First-principles data

## single Cu_Si defect 4.1 Å beneath the Si-terminated NbSi₂(101̄2) surface
rev-vdW-DF2 results
vertical position of Cu above the clean surface's outermost atoms: -4.08 angstrom
off-centre displacement of the copper atom: 0.07 angstrom
distance from the copper atom to its nearest silicon neighbor: 2.48 angstrom
distance from the copper atom to its nearest niobium neighbor: 2.67 angstrom
Bader charge on Cu: -0.32 e
Δr_max (host atoms): 0.18 angstrom

## hafnon (hafnium silicate), phosphorus substitutional on silicon, charge -2, spin 1/2, about C1 symmetry, nucleus: O with 1 P at 1.68 Å and 2 Hf at 2.09 to 2.19 Å, 1.68 Å from the atom with the most spin
r2SCAN on HSE06 geometries results
remark: this charge is never the stable one; in a test radical the isotropic part was over 25% off the all-electron value
isotropic hyperfine parameter a for ¹⁷O: -64.2 MHz
anisotropic part b of the ¹⁷O hyperfine interaction (A∥ = a_iso + 2b): -17.4 MHz

## GaN, layered hexagonal, buckling suppressed by constraint, cation-site dopants Ca (16.7%) and Zr (16.7%), fully relaxed, single Ga₃₂Ca₈Zr₈N₄₈ SQS
r2SCAN+rVV10 results
unit-cell volume per cation site: 24.87 Å³
ratio of the c to the a lattice parameter: 1.340

## amorphous InGaZnO₄, Zn atom (neighbours O at 1.85, 1.91, 1.96 and 2.16 Å; nearest metal Zn at 2.75 Å; 2.4 Å from the defect) at an O vacancy (charge +2; the missing O was bonded to 1 In, 1 Ga and 1 Zn; nearest metals In at 2.1 Å, Ga at 2.3 Å, Zn at 2.4 Å, In at 3.0 Å and In at 3.4 Å)
HSE06 ΔSCF on r2SCAN geometries results
remark: not checked against measurements; a learned potential made the glass; without the cell's charged background, about 0.2 eV higher per unit of positive charge
Zn 2p binding energy relative to the average for zinc in the defect-free film: 0.08 eV

## interstitial hydrogen in amorphous indium gallium oxide (In:Ga = 1:2), 32 electron-trapping sites sampled, Fermi level at the CBM
DD-PBE0 results
remark: a learned potential made the glass
fraction of sites with stable charge state +1: 75 %
fraction of sites with stable charge state -1: 25 %

## a free-standing (001) film of 6 cation layers cut from monoclinic (P21/c) ZrO2, with 2 H2O taken up on each face per 27 Å² cell
r2SCAN+rVV10 results
remark: not checked against measurements; sensitive to the arrangement of H; the k-mesh can miss a band edge
depth of the bulk conduction band minimum below the mean vacuum level of the two faces: 2.25 eV

## amorphous HfO₂ film surface with an areal OH density of 6.7/nm², HfI4 adsorbed on a full inhibitor layer of aniline (bound by aniline + OH* → C6H6N* + H2O; 4.2 per nm²), less one molecule per cell,, simulation cell cross-section 1.19 nm²
transition-state theory on HSE06-D3(BJ)//r2SCAN+rVV10 results
remark: not checked against measurements; one patch of a glass that a learned potential made; with estimated vibrations
Arrhenius desorption activation energy of the intact molecule at 250 °C: 0.99 eV
log10 of the molecular desorption rate constant in s⁻¹ at 150 °C: 6.0
log10 of the molecular desorption rate constant in s⁻¹ at 250 °C: 8.3
log10 of the molecular desorption rate constant in s⁻¹ at 350 °C: 9.8

## gaseous MoCl6, name: molybdenum hexachloride
binary-encounter-Bethe (BEB) theory on Hartree-Fock orbitals with an ωB97M-V threshold results
remark: not checked against measurements; Hartree-Fock's electronic state may differ from DFT's
⟨σ_ion v⟩ for Maxwellian electrons at kT_e = 2 eV: 3.2e-16 m³/s
⟨σ_ion v⟩ for Maxwellian electrons at kT_e = 3 eV: 3.3e-15 m³/s
⟨σ_ion v⟩ for Maxwellian electrons at kT_e = 5 eV: 2.5e-14 m³/s
⟨σ_ion v⟩ for Maxwellian electrons at kT_e = 10 eV: 1.4e-13 m³/s

## the gas-phase dissociative electron attachment e⁻ + Mo(CO)5(CNMe) → Mo(CO)4(CNMe)⁻ + CO, CNMe: methyl isocyanide
B2GP-PLYP-D3(BJ)//ωB97X-D3(BJ) results
remark: not checked against measurements
thermodynamic energy threshold E_thr at 0 K: 0.29 eV

## Ta((CH3)3CN)(NH2) adsorbed on N-terminated ε-TaN(10-11)
r2SCAN+rVV10//rev-vdW-DF2 results
remark: the same calculation in rev-vdW-DF2 missed its lab check
formation energy relative to Ta(s), CH₄(g), NH₃(g) and H₂(g): -0.09 eV

## clean (110) surface of molybdenum, surface Mo atom (bonded to H and 10 Mo, and to 2 C of the adsorbate; 0.1 Å above the adsorbate-free surface's top heavy atom) beside the adsorbed product of the step ZnEt2 → ZnEt* + Et*, adsorption density 0.89 nm⁻²
r2SCAN on r2SCAN+rVV10 geometries results
remark: the product may have lower forms
Mo Bader charge (ground state): 0.25 e
final-state Bader charge of Mo, including the core-hole charge: -0.20 e

## HF-assisted hydrolysis of the Si–F bond in Si(OH)₃-F in aqueous solution, 3 additional explicit water molecules, 1 M etchant, associative pathway, not the lowest path found
ωB97M-V/C-PCM//B3LYP-D4 results
remark: this method missed its lab check
Gibbs free energy of activation ΔG‡ at 25 °C for the greatest climb from the reactants or any previously reached minimum: 90.1 kJ/mol

## gas-phase reaction AlH2(EtCp) → AlH + cyclo[C(CH2CH3)CHCH2CHCH]
r2SCAN+rVV10//PBE0-D3(BJ) results
remark: the same calculation in ωB97M-V missed its lab check
heat of reaction, ΔH, at 298 K: 232.4 kJ/mol

## bcc Mo(110) / 1 atomic plane of bcc Ta(110) / bcc Mo(110) junction, listed bottom to top, strain ≤ 3.1%, close-packed rows parallel
r²SCAN results
remark: an idealized interface
bottom Mo net Bader charge per unit interface area: -2.2 e/nm²
tantalum net Bader charge per unit area: 4.5 e/nm²
upper molybdenum net Bader charge per unit area: -2.2 e/nm²

## amorphous indium zinc oxide with an atomic In:Zn ratio of 1:1, In atom (with a share of the trapped electrons; neighbours O at 2.08, 2.15, 2.26 and 2.31 Å; nearest metal In at 2.87 Å; 2.76 Å from the defect) at interstitial H (charge -1; as a hydroxyl; nearest metals Zn at 2.5 Å, Zn at 2.6 Å, Zn at 2.7 Å, In at 2.8 Å and Zn at 3.0 Å)
r²SCAN results
remark: not checked against measurements; a learned potential made the glass; it may ionize in a larger cell; metals trap two of the electrons, and in HSE06 such forms are almost never as stable as charge +1; includes a lasting rearrangement of the glass; without the cell's charged background, about 0.2 eV higher per unit of positive charge; with the core hole its sign may differ
initial-state In 1s core-level shift (CLS) from the mean In binding energy in the defect-free film: 0.15 eV
initial-state In 1s core-level binding energy shift relative to the same atom in the defect-free structure: 0.10 eV

## amorphous Ta₂O₅ film surface with an areal OH density of 4.7/nm², tetrakis(dimethylamido)hafnium adsorbed on a full inhibitor layer of bis(dimethylamino)dimethylsilane (bound by SiMe2(NMe2)2 + H* → SiC4H12N* + C2H7N; 3.1 per nm²), less one molecule per cell,, in-plane cell area 1.27 nm², pressure of the gas 10 Pa
transition-state theory on optB88-vdW//r2SCAN+rVV10 results
remark: not checked against measurements; one patch of a glass that a learned potential made; the slab has a lower form; with estimated vibrations
log10 θeq of the intact molecule at 250 °C, neglecting reactions: -5.4

## first transition state in the aqueous cleavage of the Ti-N bond of Ti(OOH)(OH)2-NHTi(OH)3 (a cluster model of titanium nitride in peroxide) by HF2⁻, 3 further explicit waters, etchant at 1 mol/L, a path on which the metal first binds the new group; at this point: Ti-F forms and H transfer
B3LYP-D4/C-PCM results
titanium–nitrogen separation along the bond to the leaving group: 2.072 angstrom
magnitude of the imaginary frequency ν‡: 62 cm-1
incipient Ti–F bond length: 2.931 angstrom
angle of the bond being formed to the leaving-group bond: 67 °

## clean (0001) surface of ruthenium, band of the antisymmetric C-H stretch of CH3 bonded to C (2 modes per cell) at the reacting site before the step Et* + H* → C2H6 (earlier: C2H6 dissociates at a bond to H), supercell cross-section 1.0 nm²
GGA-PBEsol results
remark: such values missed their lab check in r2SCAN+rVV10
intensity-weighted average harmonic wavenumber: 3017 cm-1

## Ru2Al3 [I4/mmm], interstitial Cl, most stable site, Cl next to 2 Al and 4 Ru, Cl taken from Cl2 gas
RPBE on rescaled r2SCAN geometries results
remark: not checked against measurements
solution energy without ZPE correction: 4.43 eV
solution energy including r2SCAN zero-point energy: 4.48 eV

## amorphous mixed oxide of indium, gallium and zinc in the atomic proportions 1:1:4, Ga atom (bonded to 4 O; to 5 O without the defect; 3.43 Å from the defect) at an O vacancy holding one H (charge -1; as H on metal; the missing O was bonded to 1 Ga and 3 Zn; nearest metals Ga at 1.7 Å, Zn at 2.0 Å, Zn at 2.5 Å, Zn at 2.6 Å and Zn at 3.3 Å)
r²SCAN results
remark: not checked against measurements; a learned potential made the glass; it may ionize in a larger cell; metals trap two of the electrons, and in HSE06 such forms are almost never as stable as charge +1; includes a lasting rearrangement of the glass; without the cell's charged background, about 0.2 eV higher per unit of positive charge; with the core hole its sign may differ
initial-state Ga 1s core-level shift (CLS) from the mean Ga binding energy in the defect-free film: -0.20 eV
initial-state Ga 1s core-level binding energy shift relative to the same atom in the defect-free structure: -0.10 eV

## bare tungsten(110), reaction Hf(NMe2)4 → Hf(NMe2)3* + NMe2* (Hf(NMe2)4 = tetrakis(dimethylamido)hafnium) at a full inhibitor layer of HCOOH (bound by HCOOH → CHO2* + ½ H2; 7.4 per nm²), less one molecule per cell,, simulation cell cross-section 1.48 nm²
optB88-vdW//r2SCAN+rVV10 results
remark: not checked against measurements; the inhibitors move aside, over an unknown barrier
transition-state energy referenced to the reactants at infinite separation: 0.72 eV
barrier height measured from the adsorbed state: 1.77 eV
inhibitor-induced shift in transition-state energy (inhibited minus uninhibited surface, each at its best site): 3.68 eV
reaction energy to the adsorbed products, relative to the separated reactants: -0.16 eV

## gas-phase reaction Si(CH3)3(OCH3) + Si(NH2)(OSiH3)3 → Si(CH3)3(NHSi(OSiH3)3) + CH3OH, second reactant: a molecular model of an amino group on oxide; surface modeled: silicon oxynitride
ωB97M-V//ωB97X-D3(BJ) results
remark: not checked against measurements
298 K activation enthalpy for the singlet channel measured from the separated-reactant asymptote: 130.6 kJ/mol

## SiO₂(0001) (α-quartz, 9.7 geminal SiOH/nm²), etch step (*O)2SiF2 + CH2F2(g) → (*O)SiF3 + *OCH2F (CH2F2 breaking the Si-O back bond), supercell cross-section 1.44 nm²
r2SCAN+rVV10 results
highest occupied orbital energy of the initial slab on the absolute vacuum scale: -8.17 eV
pre-reaction lowest unoccupied energy level of the slab with respect to vacuum: -1.95 eV
Δμz per cell (TS − initial surface, z pointing out of the surface): 0.15 e Å

## gaseous BaMe, name: methylbarium
binary-encounter-Bethe (BEB) theory on Hartree-Fock orbitals with an ωB97M-V threshold results
remark: not checked against measurements; too low, as an outer core shell is left out
total EI cross section (50 eV): 10.7 Å²
total EI cross section (70 eV): 9.84 Å²
total EI cross section (100 eV): 8.59 Å²
total EI cross section (200 eV): 5.93 Å²
total EI cross section (500 eV): 3.15 Å²
total EI cross section (1000 eV): 1.84 Å²

## (011̄2) InF₃, ligand transfer F* + SiHCl(CH3)2 → Cl* + SiHF(CH3)2, which hands Cl to a top In atom (originally bonded to 6 F), 1.17 nm^2 surface supercell
HSE06-D3(BJ)//r2SCAN+rVV10 results
remark: not checked against measurements
binding energy of the reactant on the surface before reaction (negative if bound): -0.51 eV
reaction energy from the separated reactants to the separated products: -0.74 eV
final-state energy before desorption, relative to the separated reactants: -1.22 eV
desorption energy of the product molecule: 0.48 eV

## NiSi₂(111) slab with one Sb atom substituted at the Ni site 0.7 Å below its Si-terminated surface, Sb moves off-site on relaxation
BEEF-vdW on rescaled rev-vdW-DF2 geometries results
remark: the same calculation in rev-vdW-DF2 missed its lab check on pure metals; reference state: metastable, as a structure with a displaced host atom lies lower
segregation energy relative to the equivalent site 3.8 Å below the surface (negative if this site is favored): -4.00 eV

## cubic VAl₁₀ [No. 227]
r2SCAN+rVV10//rev-vdW-DF2 results
remark: not checked against measurements
temperature-dependent free energy of formation evaluated at 200 °C in the harmonic approximation: -0.081 eV per atom
temperature-dependent free energy of formation evaluated at 300 °C in the harmonic approximation: -0.079 eV per atom
temperature-dependent free energy of formation evaluated at 400 °C in the harmonic approximation: -0.076 eV per atom

## elementary step SiBrI* → SiBr* + I* on Si-terminated MoSi₂(101̄1) (hexagonal phase)
harmonic transition-state theory on rev-vdW-DF2 results
remark: this method missed its lab check on barriers; the surface itself rearranges; the saddle has no imaginary mode on a rigid slab; the barrier may be too low, as DFT didn't follow the whole path
lg(k_fwd/s⁻¹) at 200 °C: 9.3
lg(k_fwd/s⁻¹) at 300 °C: 9.9
lg(k_fwd/s⁻¹) at 400 °C: 10.3
log10 kb (s⁻¹ per site, unit coverages) at 300 °C: 4.8

## gas-phase reaction SiCl3(SH) → SiCl3 + SH
a collision-limit estimate on ωB97M(2)//PBE0-D3(BJ) results
remark: not checked against measurements
log10 of an upper bound on the high-pressure rate constant in s⁻¹ at 200 °C: -23.9
log10 of an upper bound on the high-pressure rate constant in s⁻¹ at 300 °C: -16.7
log10 of an upper bound on the high-pressure rate constant in s⁻¹ at 400 °C: -11.6

## anatase titanium dioxide, nitrogen–hydrogen complex (N_{O}–Hᵢ), charge +1, spin 1/2, about Cs symmetry, nucleus: H with 1 N at 1.03 Å, part of the defect, 1.03 Å from the atom with the most spin
HSE results
remark: this charge is never the stable one
¹H isotropic hyperfine coupling constant: -52.0 MHz
¹H anisotropic hyperfine constant b (A∥ = a + 2b): 26.3 MHz
atomic spin population (Voronoi partitioning): 0.052 electrons
l = 0 projected spin population in the atom's PAW sphere: -0.013 electrons
spin-up minus spin-down p occupation in the atom's PAW sphere: 0.007 electrons

## amorphous indium gallium oxide with an atomic In:Ga ratio of 1:1, O atom (bonded to 1 In and 2 Ga at 1.82 to 2.18 Å), defect-free, melt-quenched sample 3
HSE06 on r2SCAN geometries results
remark: such values missed their lab check; a learned potential made the glass
¹⁷O quadrupolar coupling constant C_Q: 4.87 MHz

## reaction Ni(CH3CH(CH2)CH3)Cl* → NiCl* + CH3CH(CH2)CH3* on Al/Ni-terminated NiAl(110)
harmonic transition-state theory on RPBE//rev-vdW-DF2 results
lg(k_fwd/s⁻¹) at 200 °C: 3.5
lg(k_fwd/s⁻¹) at 300 °C: 5.1
lg(k_fwd/s⁻¹) at 400 °C: 6.3
log10 kb (s⁻¹ per site, unit coverages) at 300 °C: 9.3